First-principles data

HSE06 hybrid DFT run on Ni3Rh2 [R-3m] (remark: doubtful: it includes the strain energy of another functional's geometry) finished: energy of formation = -0.11 eV per atom
r2SCAN meta-GGA run on Al7Ag2Ca3 [R-3m] finished: energy of formation = -0.34 eV per atom
r2SCAN meta-GGA run on GaKTe2 [I-42d] finished: energy of formation = -0.81 eV per atom
HSE06 hybrid DFT run on Au4YLa3Ge4 [C2/m] (remark: doubtful: it includes the strain energy of another functional's geometry) finished: energy of formation = -0.94 eV per atom
r²SCAN+rVV10 run on AuPt4Sc [F-43m] finished: energy of formation = -0.61 eV per atom
mBEEF run on BaTiO3 (barium titanate) [C222_1] (remark: doubtful: it includes the strain energy of another functional's geometry) finished: energy of formation = -3.41 eV per atom [observed: BaTiO3 (P4mm): formation enthalpy = -394.8 kcal/mol, or -3.424 eV/atom]
rVV10 run on VZr3Se8 [R-3m], freestanding sheet, 1L finished: energy of formation = -1.00 eV per atom
SCAN run on Ca2H3Br [P-3m1] (remark: doubtful: it includes the strain energy of another functional's geometry) finished: energy of formation = -1.12 eV per atom
MS2 run on PbSO [P213] (remark: doubtful: it includes the strain energy of another functional's geometry) finished: energy of formation = -0.35 eV per atom
PET-OMat-S (machine-learned potential) run on AgNa4I5 [R-3m] finished: energy of formation = -1.15 eV per atom
HSE06+D3(BJ) run on TaW3S2Se6 [P-6m2] finished: energy of formation = -0.78 eV per atom
MACE-MPA-0 (machine-learned potential) run on Rb4GeO4 [P-1] finished: energy of formation = -1.71 eV per atom
HSE06 hybrid DFT run on PdNi5 [P-6m2] (remark: doubtful: it includes the strain energy of another functional's geometry) finished: energy of formation = -0.02 eV per atom
GAM run on Hg3Zn2Se2Te3 [Cm] (remark: doubtful: it includes the strain energy of another functional's geometry) finished: energy of formation = -0.13 eV per atom
SevenNet-l3i5 (machine-learned potential) run on MoNbC2 [P-62m] finished: energy of formation = -0.13 eV per atom
BEEF-vdW run on GaCr3C [Cmcm] (remark: doubtful: it includes the strain energy of another functional's geometry) finished: energy of formation = -0.01 eV per atom